Simulation summary

r²SCAN gives Hf3Pt2NiAl3 [P-62m, no. 189] a calculated bandgap energy of 0.00 eV.

HISS gives HfFeIr2Co2Ga2 [P-4m2, no. 115] a calculated bandgap energy of 0.00 eV.

vdW-DF-C09 predicts that Hf8Mo [I4/mmm] has a calculated bandgap energy of 0.00 eV.

HSE gives In3GaPAs3 [Cm, no. 8] (+1% (001) biaxial strain) a calculated bandgap energy of 0.54 eV.

BLYP gives Sc2Ni2Ge3 [Cmcm] a calculated bandgap energy of 0.00 eV.

HSEsol predicts that Ba2CdF6 [I4/mmm, no. 139] (constrained to the Ba2MgF6 lattice) has a calculated bandgap energy of 5.36 eV.

PBEsol+DMFT gives Nb4SSe6Te [Cm, no. 8] a calculated bandgap energy of 0.00 eV.

HSE06+D3 gives Ga2ClBr5 [Pm, no. 6] a calculated bandgap energy of 4.70 eV.

BLYP gives Nb4Mo8IrRh3 [Cm, no. 8] a calculated bandgap energy of 0.00 eV.

HSE06+D3(BJ) gives Nb2Sn3S10 [C2/m] (+4.5% shear strain between [010] and [100]) (remark: doubtful: the cells may differ in a second way, such as a distortion that only some of them made, so their differences needn't come from the stated change) a calculated bandgap energy of 0.80 eV.

HSE predicts that La3TaS7 [Cmcm, no. 63] (+3% (001) biaxial strain) has a calculated bandgap energy of 1.94 eV.

GGA-PBEsol predicts that Ga2SnTe [I-42d, no. 122] ([100] axis strained uniaxially by +1.5%) has a calculated bandgap energy of 0.00 eV.